compound, case, method, remark, "initial-state N 1s binding-energy shift from the perfect crystal (mean over 2 atoms 2.6 Å from the defect's centre, the lower in value of 2 sorts there) [eV]", "initial-state N 1s binding-energy shift from the perfect crystal (one atom 2.6 Å from the defect's centre, the higher in value of 2 sorts there) [eV]", initial-state N 1s binding-energy shift from the perfect crystal (one atom 2.8 Å from the defect's centre) [eV], initial-state N 1s binding-energy shift from the perfect crystal (mean over 4 atoms 3.2 Å from the defect's centre) [eV], initial-state N 1s binding-energy shift from the perfect crystal (mean over 2 atoms 3.5 Å from the defect's centre) [eV], initial-state N 1s binding-energy shift from the perfect crystal (mean over 2 atoms 3.8 Å from the defect's centre) [eV]
2H-aluminium nitride, "Sc-O pair (Sc_Al–O_N), defect charge of +1", r2SCAN, such values missed their lab check, 0.32, 0.45, 0.96, 0.67, 0.57, 0.51